[r2SCAN] IrBaGe (P4/nmm): formation energy from the elements = -0.7 eV/atom
[r2SCAN] Nb2C (Pbcn): formation energy from the elements = -0.6 eV/atom; vs experiment: Nb2C (β): formation enthalpy = -195 kJ/mol (298.15 K)